Simulation summary

According to r²SCAN+U, monoclinic CoO₆Sr₂W(001) surface (top layer O, then 2 Sr and, on the other side, top layer 2 O, then CoW) has a mean surface energy of 1.28 J/m², a filled surface states above valence top of 0.38 eV and a mean tensile surface stress averaged over directions of 1.8 N/m.

At the hybrid DFT (HSE06) level, In incorporated on the Cd sublattice in monoclinic ordered Cd₀.₅Zn₀.₅Te (Cm, monoclinic) (crystallographic site 2a located at 0, 0, 0) (remark: further charges may be stable) shows a transition level above valence band (+1/-1) of 1.79 eV and a transition level below conduction band (+1/-1) of 0.04 eV.